Simulation summary

a shorted thin-film capacitor of wurtzite-structured GaN(0001) with Ti-terminated TiN(111) as top and bottom electrodes (8 cation monolayers, single-domain state, abrupt contacts to rs-TiN strained onto the film) was studied in PBEsol on r2SCAN+rVV10 geometries (remark: the same calculation in HSE06 missed its lab check; the electrode is strained by up to 6.6%; carriers spilled into the film in r2SCAN+rVV10, so barriers and fields reflect a pinned band edge, not the interface; in GaN, electron barriers came out too high and hole barriers too low), where its electron injection barrier at the electrode from which the polarization points away equals -0.10 eV, its conduction-band offset from the electrode Fermi level (P toward the interface) equals 0.49 eV, its hole Schottky barrier height with polarization pointing away from the interface equals 2.00 eV and its p-type Schottky barrier with polarisation pointing towards the interface equals 1.41 eV.